Calculated properties

Formula & Symmetry & Functional & Computed E$_{gap}$ [eV] \\
\hline
cubic Zn$_4$SBr$_6$ & F-43m & r2SCAN+rVV10 & 3.50 \\